At the r2SCAN+rVV10 level, LaMg3(111) [Fm-3m]/MgF2(100) [P4_2/mnm], fit 4 shows a shortest distance across of 2.02 Å and an interface dipole of -0.162 eV.
At the r2SCAN+rVV10 level, Pd5B2(201) [C2/c]/ZnSnO3(11-20) [R3c] shows a shortest distance across of 1.34 Å and an interface dipole of -0.882 eV.